Calculated properties

Calculations on Sn2SiGeO8 [Immm, orthorhombic] with hybrid DFT (HSE06) (remark: doubtful: it includes the strain energy of another functional's geometry) yield a mixing enthalpy with respect to Cmmm SnGeO4 and Cmmm SnSiO4 of 4.061 meV/atom.